Simulation summary

DFT (r2SCAN) gives the (001) surface of LaPd2Au (Pmma) (20.5 Å film) a vacuum work function of 3.85 eV.